Calculated properties

| crystal | symmetry | case | functional | remark | result |
|---|---|---|---|---|---|
| amorphous mixed oxide of indium, gallium and zinc in the atomic proportions 1:1:2 | - | O atom (bonded to 2 In and 1 Zn; 3.82 Å from the defect) at interstitial H (charge +1; as a hydroxyl; nearest metals Zn at 2.3 Å, In at 2.5 Å, Zn at 2.6 Å, In at 2.7 Å and Zn at 3.2 Å) | r²SCAN | not checked against measurements; a learned potential made the glass; without the cell's charged background, about 0.2 eV higher per unit of positive charge; with the core hole its sign may differ | initial-state ΔBE(O 1s) vs. the O mean in the defect-free film -0.76 eV; defect-induced initial-state shift in the O 1s binding energy of the same atom -0.28 eV |
| gas-phase reaction RuF3 → RuF2 + F | - | - | CCSD(T)//PBE0-D3(BJ) | not checked against measurements; spin-orbit coupling is treated only roughly | reaction enthalpy at 298 K 300.2 kJ/mol |
| Al1 Cu3 | Pmmn | off-stoichiometric with 0.2 at% extra Cu, axes chosen so that a < b | RPBE + dilute-defect thermodynamics | the same calculation in r2SCAN missed its lab check on diffusion in compounds | effective activation energy for Al vacancy-mediated diffusion along the a axis at 300 °C (formation + migration) 1.93 eV; effective activation energy for Cu vacancy-mediated diffusion along the a axis at 300 °C (formation + migration) 1.68 eV; total effective activation energy Qa for diffusion parallel to the a axis by the Cu antisite/vacancy defect pair at 300 °C, sum of formation and migration terms 1.82 eV; total effective diffusion barrier (formation + migration) for Cu_i along [100] at 300 °C 2.84 eV |
| baddeleyite-type HfO2 | - | substitutional Cd impurity at the Hf site, total magnetization (μB): 1 for q = -1, 0 for q = -2 | HSE | one charge is never the lowest (negative U); the carrier changes its orbital on the way; such barriers missed their lab check, and real ones can be far lower | electron capture barrier Eb (classical, CCD, initial charge state q = -1) 1.67 eV |
| initially unpassivated silver (100) surface with chlorine adsorbed to an areal density of 12.0 atoms/nm² | - | cell area 1.33 nm² | r²SCAN+rVV10 | a rebuilt layer, which a real surface needn't reach; from a provisional projection | average Cl–Ag ICOHP of added Cl bonded to 4 Ag -0.94 eV; ⟨ICOBI⟩(Cl–Ag), added Cl, CN_Ag = 4 0.16 |
| β-Si3N4 | - | C-H pair (C_Si–H_i), total spin moment of 1 μB in the 0 charge state and 0 μB in the -1 charge state, with a metastable structure in the -1 charge state | r²SCAN | one charge is never the lowest (negative U); it has rearranged away from the named sites; this method missed its lab check | acceptor ionization energy (0/-1) 3.16 eV; (0/-1) defect level below the bottom of the conduction band 1.82 eV |
| Mo1 Ni1 P1 | P-62m | r2SCAN-relaxed structure | PBEsol + Boltzmann transport with a constant relaxation time | the same calculation in r2SCAN missed its lab check on Hall coefficients for a constant mean free path | normal Hall coefficient at 295 K (low field along a, negative for n-type conduction) -8.99 ×10⁻¹⁰ m³/C; normal Hall coefficient at 295 K in a weak magnetic field parallel to c (negative for n-type conduction) -9.65 ×10⁻¹⁰ m³/C; directionally averaged low-field Hall coefficient R0 at T = 295 K -9.21 ×10⁻¹⁰ m³/C |
| Bi2 Cu2 O4 Se2 Y1 | I4/mmm | r2SCAN-relaxed structure | r²SCAN+SOC | - | Sharvin conductance per unit area through the (001) plane 0.0278 ×10¹⁵ S/m²; Sharvin conductance per unit area through the (100) plane 0.202 ×10¹⁵ S/m²; Sharvin conductance per unit area through the (110) plane 0.189 ×10¹⁵ S/m²; Sharvin conductance per unit area through the (101) plane 0.199 ×10¹⁵ S/m²; Sharvin conductance per unit area through the (111) plane 0.188 ×10¹⁵ S/m² |
| a-InGaZnO4 (6.9 OH/nm²) | - | tetrakis(dimethylamido)hafnium adsorbed on a full inhibitor layer of butanethiol (bound by BuSH + OH* → C4H9S* + H2O; 5.2 per nm²), less one molecule per cell,, at a gas pressure of 10 Pa, in a 1.16 nm² simulation cell | transition-state theory on HSE06-D3(BJ)//r²SCAN+rVV10 | not checked against measurements; one patch of a glass that a learned potential made; the slab has a lower form; with estimated vibrations | log10(equilibrium coverage) of the molecularly adsorbed species at 250 °C, as a fraction of sites and with reactions neglected -10.0 |
| clean TiN(100) | - | MoCl5 adsorbed on a full inhibitor layer of aniline (bound by aniline → C6H6N* + ½ H2; 4.5 per nm²), supercell area of 1.78 nm² | transition-state theory on r²SCAN+rVV10 | not checked against measurements; it binds more strongly between the inhibitors; its electronic state is in doubt; the adsorbed precursor is ionized, so this holds only at about one per cell; with estimated vibrations | Arrhenius activation energy for molecular desorption (400 °C) 1.07 eV; log10 of the prefactor of molecular desorption in s⁻¹ at 400 °C 16.8; common logarithm of k_des in s⁻¹ for the molecularly adsorbed species leaving intact at 250 °C 6.5; common logarithm of k_des in s⁻¹ for the molecularly adsorbed species leaving intact at 400 °C 8.8; common logarithm of k_des in s⁻¹ for the molecularly adsorbed species leaving intact at 550 °C 10.3 |
| adsorbate-free Cu(111) | - | Ga atom (bonded to Cl, and to 3 Cu of the surface) of intact adsorbed GaCl, at a coverage of 1.14/nm² | r²SCAN+rVV10 | - | Ga–Cl bond length 2.12 Å; minimum Ga–Cu bond distance to the substrate 2.39 Å; d_max(Ga–Cu_surf) 2.41 Å; perpendicular height above the outermost heavy atom of the adsorbate-free substrate 1.9 Å |
| clean molybdenum (110) surface | - | phenylphosphonic acid adsorbed, at a gas pressure of 10 Pa, in a 1.12 nm² simulation cell | transition-state theory on optB88-vdW//r²SCAN+rVV10 | not checked against measurements | log10(equilibrium coverage) of the molecularly adsorbed species at 250 °C, as a fraction of sites and with reactions neglected 0.0 |
| bond cleavage in MoO2(NH)Cl2* yielding MoO2(NH)Cl* and Cl* on the Mo/N-terminated (001) facet of β-phase Mo2N | - | - | harmonic transition-state theory on r²SCAN+rVV10//rev-vdW-DF2 | the same calculation in rev-vdW-DF2 missed its lab check on barriers | log₁₀ of the forward rate constant kf (s⁻¹) at 200 °C 12.0; log₁₀ of the forward rate constant kf (s⁻¹) at 300 °C 12.2; log₁₀ of the forward rate constant kf (s⁻¹) at 400 °C 12.3 |
| hexafluoroacetylacetone (enol) adsorbed on chlorinated rutile TiO2(110), with 2.6 terminal Cl and 2.6 bridging Cl per nm² | - | molecularly adsorbed at 0.87 per nm² | r²SCAN+rVV10 | - | Bader charge on the adsorbate (net, positive for electron loss) 0.00 e; E_vac(after adsorption) − E_vac(before adsorption) -0.56 eV |
| bare Ru(0001) | - | inhibitor layer of butyl(dimethylamino)dimethylsilane (bound by SiMe2(nBu)(NMe2) → SiC8H20N* + ½ H2), 1.57 nm² cell | rev-vdW-DF2//r²SCAN+rVV10 | r2SCAN+rVV10 missed its lab check on layers' densities and losses | full-layer coverage, until sites run out or further molecules gain over 1.4 eV less than the first 1.9 molecules per nm² |
| bare NiSi(010), in the setting Pnma, whose b is the shortest axis | - | O atom (bonded to H and C, and to Si of the surface) of intact adsorbed MeOH, coverage 0.89 per nm² | r²SCAN on r²SCAN+rVV10 geometries | the thin slab distorts; the surface is metastable, as it has a lower form | net Bader charge of the oxygen atom in the ground state -1.34 e; atoms-in-molecules (AIM) charge on O with the core vacancy present and its charge counted -0.86 e; ΔN_Bader of the adsorbate (core-hole state minus ground state, overestimates charge transfer) 0.49 |